Compound & Case & Theory & Remark & Mean initial-state O 1s binding-energy shift (relative to the same atoms without the defect) [eV] \\
\hline
amorphous InGaZnO4 (cooled at 270 K/ps) & 11 non-hydroxyl O atoms (those within 4 Å of the defect) at interstitial H (charge -1; as a hydroxyl; nearest metals Zn at 2.5 Å, Ga at 2.6 Å, Zn at 2.6 Å, Ga at 2.8 Å and In at 2.8 Å) & r²SCAN & not checked against measurements; a learned potential made the glass; it may ionize in a larger cell; metals trap two of the electrons, and in HSE06 such forms are almost never as stable as charge +1; without the cell's charged background, about 0.2 eV higher per unit of positive charge & 0.08 \\